Q: What does rev-vdW-DF2 give for solid W(C5H5)(CF3)(CO)3 (CF3 has SMILES F[C-](F)F) (molecular crystal, space group P1, 1 formula unit per primitive cell, hypothetical packing copied from the Mo analogue)?
A: The average W-C bond distance is 2.221 Å, the nearest F–C distance between neighboring molecules is 2.95 Å, the nearest F–H distance between neighboring molecules is 2.39 Å, the nearest O–H distance between neighboring molecules is 2.50 Å and the nearest W–O distance between neighboring molecules is 4.19 Å.